compound  space group  theory  remark  formation energy referenced to the Cm phases of In<sub>2</sub>Ga<sub>4</sub>SeS<sub>5</sub> and Al<sub>2</sub>Ga<sub>4</sub>SeS<sub>5</sub> [meV/atom]
Ga4InAlSeS5  Cm, #8  r²SCAN+rVV10  doubtful: it includes the strain energy of another functional's geometry  -0.971